DFT results

alpha-quartz SiO₂ (space group P3₂21), Nb_Si, charge -1, spin 1, about C2 symmetry, nucleus: Nb with 4 O at 1.97 to 2.02 Å, part of the defect and with the most spin by r²SCAN on HSE06 geometries (remark: transition-metal guests' couplings missed their lab check; the orbital term is left out, and may be large; in a test radical the isotropic part was over 25% off the all-electron value) => b(⁹³Nb) in A∥ = a + 2b 23.7 MHz